DFT results

When Sr2UO4 (Pbam, no. 55) is calculated with r2SCAN+U, the mean electron effective mass is 0.78 m_e.